## BiAs2Sb3Se4Te5, 2D slab
vdW-DF-C09 results
remark: doubtful
ionization potential: 4.8 eV